Relaxed structures from a DFT study of the gas-phase ligand exchange Ti(CH3)3Br + Al(CH3)3 → Ti(CH3)4 + Al(CH3)2Br

They can include metastable forms and fragments. Learned potentials proposed many of the starting structures.

A free molecule (4 C, 12 H and 1 Ti atoms, singlet), relaxed in ωB97X-D3(BJ):
17
pbc="F F F"
Ti -0.001 0.002 -0.001
C 1.894 0.668 -0.457
H 2.439 0.935 0.466
H 1.843 1.56 -1.107
H 2.461 -0.12 -0.985
C -0.77 1.122 1.548
H -1.874 1.067 1.55
H -0.397 0.741 2.516
H -0.47 2.18 1.446
C -1.212 0.188 -1.657
H -2.082 -0.489 -1.576
H -1.58 1.226 -1.749
H -0.649 -0.069 -2.572
C 0.087 -1.977 0.565
H 0.975 -2.155 1.198
H 0.152 -2.629 -0.325
H -0.816 -2.252 1.139

An intermediate (1 Al, 1 Br, 6 C, 18 H and 1 Ti atoms, singlet), relaxed in ωB97X-D3(BJ):
27
pbc="F F F"
Ti 0.164 0.91 0.464
Br 1.581 -1.026 1.603
C -1.214 1.713 -0.856
H -0.813 2.681 -1.203
H -1.414 1.072 -1.727
H -2.16 1.9 -0.321
C -0.347 2.066 2.081
H -0.221 3.12 1.778
H -1.381 1.916 2.429
H 0.355 1.843 2.902
C 1.938 1.86 0.004
H 2.37 2.194 0.963
H 1.728 2.746 -0.619
H 2.669 1.214 -0.503
Al 0.154 -1.78 -0.22
C -1.502 -0.924 0.599
H -1.673 -1.81 1.238
H -1.709 -0.092 1.294
H -2.301 -0.898 -0.159
C 0.01 -3.714 -0.363
H 0.946 -4.161 -0.735
H -0.792 -4.006 -1.063
H -0.216 -4.181 0.61
C 0.846 -0.763 -1.769
H 0.194 -1.059 -2.612
H 0.928 0.331 -1.837
H 1.858 -1.152 -1.98
